With r2SCAN-D4//ωB97X-D3(BJ), we obtain for the gas-phase dissociative electron attachment e⁻ + ZrCl3(NHMe) → ZrCl3⁻ + NHMe (remark: not checked against measurements; a ground state's spin is unsure) a 0 K thermochemical threshold energy of 2.59 eV.
With PBE0-D3(BJ)//ωB97X-D3(BJ), we obtain for an intermediate minimum on the potential energy surface for the gas-phase ligand exchange InF3 + BH3 → InHF2 + BH2F (singlet, both breaking and forming bonds present) (remark: not checked against measurements) an enthalpy at 298 K with respect to the infinitely separated reactants of -133.0 kJ mol⁻¹.
Calculations on the reaction HCOOH* → COOH* + H* on Rh(111) precovered with 6.0 CO per nm² (1.01 nm² cell) with optB88-vdW//rev-vdW-DF2 (remark: the same calculation in rev-vdW-DF2 missed its lab check on clean surfaces' barriers; the clean surface's value is doubtful) yield a TS energy shift, covered minus clean surface, gas-referenced of -0.17 eV.
With RPBE, we obtain for B substituting for Si in orthorhombic dinickel silicide (space group Pnma) (remark: not checked against measurements) a formation energy above that of the most favorable B site, at the Ni-rich extreme where the formation energy of a native defect falls to zero of 0.00 eV, a formation energy above that of the most favorable B site, at the Si-rich extreme where the formation energy of a native defect falls to zero of 0.40 eV and an E_f − E_f,min for B sites at mid-range chemical potentials of 0.00 eV.
Calculations on breakdown of Co(CO)3 already adsorbed on cobalt (0001) into Co(CO)2* and CO* with harmonic transition-state theory on rev-vdW-DF2 (remark: this method missed its lab check on barriers; the program warned about an electronic state) yield a log10 of the reverse rate coefficient in s⁻¹ per surface site at 300 °C, for unit coverages of the reacting species of 10.2.
Calculations on germanium-doped, cation-deficient Al0.75Sc0.25N, hexagonal BN-like polymorph with planarity enforced, 18.8% dopant and 6.25% compensating vacancies on cation sites (0 GPa, Al24Sc12Ge9N48 quasirandom supercell, single configuration) with GGA-PBEsol (remark: the same calculation in HSE06 missed its lab check) yield a calculated band gap Eg (counting any defect levels) of 1.9 eV.
With ωB97M-V//ωB97X-D3(BJ), we obtain for gaseous ReOCl⁺ (quartet, cation of: chlorooxorhenium) (remark: the doublet is spin-contaminated, so the true gap may differ much) a doublet–quartet electronic energy gap (ED − EQ) of 0.31 eV.
Calculations on V_O in a-In-Ga-O (In:Ga = 1:2) (site mean) with HISS (remark: a learned potential made the glass; not checked against measurements; only 15 of 32 sites gave a value; in r2SCAN it would probably ionise first at most sites; a larger cell would probably lower r2SCAN's barrier at most sites) yield a lowest one-hop vacancy diffusion barrier, q = 0 of 1.91 eV.
Calculations on (cyclopentadienyl)tris(dimethylamido)hafnium adsorbed on a full inhibitor layer of 2,2,6,6-tetramethyl-3,5-heptanedione (enol) (bound by Hthd + NH2* → C11H19O2* + NH3; 1.7 per nm²) on a-Si3N4 with 4.3 NH2/nm² and 4.3 NH/nm² (slab cell with a surface area of 1.16 nm²) with HSE06-D3(BJ)//r2SCAN+rVV10 (remark: not checked against measurements; one patch of a glass that a learned potential made; the slab has a lower form) yield a molecular adsorption energy (negative if bound) of -0.75 eV.
With r2SCAN+rVV10, we obtain for rearranged bare β-Ga2O3(010) after HCl adsorption to a coverage of 10.2 nm⁻² (A = 1.37 nm² per surface cell) (remark: a rebuilt layer, which a real surface needn't reach) a Q_Bader (mean) of added H bound to 1 O of 0.63 e and an average H–O bond length of added H bonded to 1 O of 0.978 Å.
Calculations on vacancy-compensated Sr-doped Pca2₁ Hf0.5Zr0.5O2, Sr on 3.12% of cation sites and vacancies on 1.56% of O sites ((111) film, in-plane biaxial strain -3%, a single quasi-random Zr16Hf15SrO63 configuration) with r2SCAN+rVV10 yield a CN_eff(Sr) of 6.3, a mean interatomic distance from Sr to its bonded neighbors of 2.417 Å, a CN_eff(Hf) of 6.6, a mean interatomic distance from Hf to its bonded neighbors of 2.106 Å, a CN_eff(Zr) of 6.7 and a mean interatomic distance from Zr to its bonded neighbors of 2.122 Å.
With PBE0-D3(BJ)//ωB97X-D3(BJ), we obtain for the gas-phase dissociative ionization e⁻ + MeCp → C6H6 (SMILES CC1=CC=C[C]1) + H⁺ + 2 e⁻ (parent molecule: methylcyclopentadienyl radical) (remark: not checked against measurements) a 0 K thermochemical threshold energy of 18.37 eV.
With PBEsol on r2SCAN+rVV10 geometries, we obtain for Y-doped rutile TiO2 with 1 Y replacing Ti and 1 interstitial Li per 8 formula units (energetically most favorable arrangement found, stress-free (P1), referred to the ideal rutile cell with a ≤ b) (remark: this method missed its lab check) an ε∞,aa of 5.67, a high-frequency dielectric constant along b of 5.89 and a high-frequency dielectric constant along c of 6.94.
Calculations on Pca2₁ ZrO2 with Ge on 12.5% of the cation sites, clustered on neighbouring sites (uniform P → −P switching, polar ↔ spacer layer conversion, unstressed Zr28Ge4O64 cell) with HSE06 on r2SCAN+rVV10 geometries yield a calculated band gap Eg (at the transition state) of 5.4 eV.
Calculations on the reaction AlH3(N(CH3)3)* → AlH3* + N(CH3)3* on Al-terminated θ-CuAl2(001) precovered with 2.2 acac per nm² (1.83 nm² cell, acac: acetylacetonate) with harmonic transition-state theory on RPBE//rev-vdW-DF2 (remark: the surface itself rearranges; the layer rearranges into a higher form than its reference, and a lower one may exist; the layer has a lower arrangement that the search missed; only an estimate, as no saddle converged; may be too fast, as any rise to the separated fragments isn't counted; the reactant is unbound in this method, so this means little) yield a log10 of the forward rate coefficient in s⁻¹ at 200 °C of 10.0, a log10 of the forward rate coefficient in s⁻¹ at 300 °C of 10.7 and a log10 of the forward rate coefficient in s⁻¹ at 400 °C of 11.2.
Calculations on the reaction NH3* → NH2* + H* on Ru(0001) precovered with 1.3 dmbd per nm² (1.59 nm² cell, dmbd: 2,3-dimethylbutadiene) with r2SCAN+rVV10//rev-vdW-DF2 (remark: the same calculation in rev-vdW-DF2 missed its lab check on clean surfaces' barriers; any barrier to entering the layer is left out) yield an apparent activation barrier, referenced to the gas-phase reactant of 0.15 eV.
With r²SCAN, we obtain for an O atom (bonded to 2 Ga and 2 Zn; 3.01 Å from the defect) at an O vacancy holding one H (charge -1; as H on metal; the missing O was bonded to 1 In and 2 Zn; nearest metals Zn at 1.8 Å, In at 2.1 Å, Zn at 2.8 Å, Zn at 2.8 Å and Zn at 3.0 Å) in a-In–Ga–Zn–O with cation ratio In:Ga:Zn = 1:3:6 (remark: not checked against measurements; a learned potential made the glass; it may ionize in a larger cell; metals trap two of the electrons, and in HSE06 such forms are almost never as stable as charge +1; without the cell's charged background, about 0.2 eV higher per unit of positive charge; with the core hole its sign may differ) an O 1s binding energy shift without final-state effects, relative to the O average in the defect-free film of 0.58 eV and an O 1s BE shift (initial state only, same atom, defective minus pristine) of 0.06 eV.
Calculations on breakdown of CH3N(CH2)CH2C(CH3)(O)O already adsorbed on copper (111) into CH3N(CH2)CH2* and CH3C(O)O* with rev-vdW-DF2 yield a C–C distance at the transition state (breaking bond) of 2.05 Å, a magnitude of the imaginary frequency at the transition state in the rigid-slab approximation of 423 cm-1, a q_ads(TS), net Bader charge of -0.66 e and a ZPE correction to the forward barrier of -0.05 eV.
With LAK, we obtain for O interstitial in a TaC(001)/monoclinic HfO2(001)/TaC(001) stack (2.1 Å from the terminating plane of the electrode at interface 2, density per area 7.5×10¹³ cm⁻²) (remark: one site in one model; only its sign was checked against measurements) a shift in electron barrier height (positive if the EWF increases) of 0.15 eV.
With HSE, we obtain for Mg on Ga's site in wurtzite GaN (space group P63mc) (in its lowest form at each charge) (remark: not checked against measurements) a ΔV_rel (q = -1, EF = EV) of 3.0 Å^3, a relaxation volume at charge -1, Fermi level at the bottom of the conduction band of -3.1 Å^3, a strain derivative of the defect formation energy, dE_f/dε, for biaxial tension in the (001) plane, q = -1, EF at the VBM of -45 meV/% and a strain coefficient of the formation energy for uniaxial stress along [100], tension positive, charge state q = -1, EF = VBM of -15 meV/%.
With LC-ωPBE-D3(BJ)/SMD//B3LYP-D4, we obtain for NH3-promoted Si–N hydrolysis of the silicon nitride model cluster SiF3-NHSiH3 in water (3 additional explicit H₂O, etchant at 1 mol L⁻¹, associative reaction path) (remark: this method missed its lab check; in ωB97M-V/SMD it lies below a neighboring minimum, so is no barrier from that side) a free energy of the second transition state (2 hydrogen transfers) with respect to the isolated reactants at 25 °C of -0.8 kJ mol⁻¹, a ΔG(TS4) vs. separated reactants (H transfer, 25 °C) of -20.9 kJ mol⁻¹ and a Gibbs free energy of the fifth transition state (Si–N bond cleavage) relative to the separated reactants at 25 °C of -12.9 kJ mol⁻¹.
Calculations on an O atom (neighbours Ga at 1.90 Å (which has 5 O), In at 2.09 Å (5 O), In at 2.22 Å (6 O)) in a-In–Ga–Zn–O with cation ratio In:Ga:Zn = 1:3:2 (defect-free, melt-quenched sample 2, broadened by 1 eV, energy scale aligned to the experimental peak of ZnO) with LAK with a full core hole on r2SCAN geometries (remark: not checked against measurements; a learned potential made the glass) yield an absolute height of the 1st of 4 peaks in the oxygen K-edge absorption spectrum of 1.08 Mb, a cross section at the 2nd of 4 maxima in the O K-edge NEXAFS of 0.52 Mb, an O K-edge absorption cross section at the 3rd of 4 peaks of 0.52 Mb and an absolute height of the 4th of 4 oxygen K-edge XAS peaks of 0.47 Mb.
Calculations on the initial uptake of bis(ethylcyclopentadienyl)ruthenium after the inhibitor hexanethiol (100 Pa; a full layer wherever it stays) on bare Cu(111) vs. methylated amorphous SiO2 standing in for SiOCH, σ(Si-CH3) = 2.8 nm⁻², σ(OH) = 1.4 nm⁻² (P_prec = 10 Pa) with transition-state theory on optB88-vdW//r2SCAN+rVV10 (no better than guessing on published processes) (remark: r2SCAN+rVV10 missed its lab check on sticking probabilities; first steps on ideal surfaces, not a film's selectivity; one patch of a glass that a learned potential made; the limits are for a further step that takes 1 s or no time; the slab may have a lower form; this approach missed its lab check on selectivity; uptake on Cu(111) is rough; uptake on SiOCH may be too high) yield a lower limit of log10 of the uptake-rate ratio Cu(111)/SiOCH at 150 °C of -50.2 and an upper bound of log_10(r_Cu(111)/r_SiOCH), r = uptake rate, at 150 °C of -46.6.
Calculations on a Zn monovacancy next to S substituting for O in zincite (zinc(II) oxide) (charge -2, atom: S with 3 Zn at 2.24 to 2.25 Å, part of the defect) with r2SCAN ΔSCF (remark: such values missed their lab check, which had only other elements) yield a S 2p BE shift referenced to the sulfur-on-oxygen defect with charge 0 of -1.30 eV, an initial-state contribution to the S 2p core-level shift relative to substitutional S on the O site in charge state 0 of -1.19 eV and a S 2p XPS shift due to final-state effects (referenced to sulfur substituting for oxygen in the 0 charge state) of -0.11 eV.
Calculations on SiOCH(CH2N(CH3)2)(CH3) adsorbed on Ni/Si-terminated NiSi(111) precovered with 7.8 O per nm² (lateral cell area: 1.16 nm²) with rev-vdW-DF2 (remark: the surface itself rearranges; the layer rearranges into a lower form than its reference; the search may have missed a lower arrangement of the layer) yield a minimum adsorbate–surface N–Si distance of 2.13 Å, a minimum adsorbate–surface Si–Ni distance of 2.29 Å, a nearest-neighbour distance from adsorbate Si to surface Si of 2.30 Å, an intramolecular C–C bond length of the adsorbed species of 1.52 Å, a r_max(C–N), adsorbate-internal bonds of 1.50 Å and a carbon–oxygen bond length in the adsorbate of 1.43 Å.
Calculations on CCCC(ads) → 2 C2(ads) on Mo3Si(110) with Si termination with rev-vdW-DF2 yield a C–C distance at the transition state (breaking bond) of 2.08 Å, a magnitude of the imaginary frequency at the transition state in the rigid-slab approximation of 431 cm-1, a q_ads(TS), net Bader charge of -3.60 e and a ZPE correction to the forward barrier of -0.06 eV.
Calculations on Si–O bond cleavage in Si(OSiH3)(OH)F-OSiH3 (a cluster model of SiO2) by F⁻ in aqueous solution (3 additional explicit H₂O, etchant at 1 mol L⁻¹, associative reaction path) with PBE0-D3(BJ)/SMD//B3LYP-D4 (remark: this method missed its lab check; the change with temperature is unreliable) yield a log₁₀(k_TST/s⁻¹) per bond (80 °C, [etchant] = 1 M) of 0.8.
Calculations on 5L WSe2 (AbA CaC AcA CbC BcB) (stacking sequence read from the bottom up, capital letters denote anions) with rev-vdW-DF2 with spin-orbit coupling (remark: not checked against measurements) yield an energy of the conduction band bottom at 0.56 of the Γ-to-K line with the top-side vacuum level set to zero of -4.127 eV, a layer-resolved CBM weight (layer 1, numbered bottom to top) of 2 %, a layer-resolved CBM weight (layer 2, numbered bottom to top) of 15 %, a layer-resolved CBM weight (layer 3, numbered bottom to top) of 48 %, a layer-resolved CBM weight (layer 4, numbered bottom to top) of 29 % and a layer-resolved CBM weight (layer 5, numbered bottom to top) of 6 %.
Calculations on HF attack on a SiF3-OGe(OH)3 cluster representing oxidized SiGe with Si–O bond rupture in aqueous medium (3 additional explicit H₂O, etchant at 1 mol L⁻¹, associative reaction path) with PBE0-D3(BJ)/SMD//B3LYP-D4 (remark: this method missed its lab check; in ωB97M-V/SMD it lies below a neighboring minimum, so is no barrier from that side) yield a ΔG(TS4) vs. separated reactants (H transfer, 25 °C) of 14.4 kJ mol⁻¹.
Calculations on the gas-phase dissociative electron attachment e⁻ + OsBr2 → OsBr + Br⁻ with B2GP-PLYP-D3(BJ)//ωB97X-D3(BJ) (remark: not checked against measurements; includes a large, rough spin-orbit shift) yield a 0 K thermochemical threshold energy of 0.32 eV.
Calculations on perovskite SrTiO3:Ba (4 Ba_Sr per 8 f.u.) (one quasi-random cell, (001) film at -3% biaxial strain, space group P42mc, pseudocubic axes a ≤ b, single domain at 0 K and fixed strain) with GGA-PBEsol (remark: the same calculation in r2SCAN+rVV10 missed its lab check; for one orientation of the dopants; the cell is polar, so this may be a frozen ferroelectric's response; r2SCAN+rVV10 missed a lab check of how strain shifts anatase's soft mode; omits the quantum motion that keeps real SrTiO3 non-polar) yield an out-of-plane polarization change ΔP⊥ under a field of 1 MV/cm applied in the softer sense of 2.00 μC/cm² and an out-of-plane energy storage density at 1 MV/cm (softer polarity) of 1.01 J/cm³.
With r2SCAN+rVV10, we obtain for SiH4 adsorbed on hydroxylated rutile SnO2(110), with 4.7 terminal OH and 4.7 bridging OH per nm² (molecularly adsorbed at 0.78 per nm²) (remark: not checked against measurements; depends on the slab's thickness) a ΔE_ads (negative means binding) of -0.25 eV.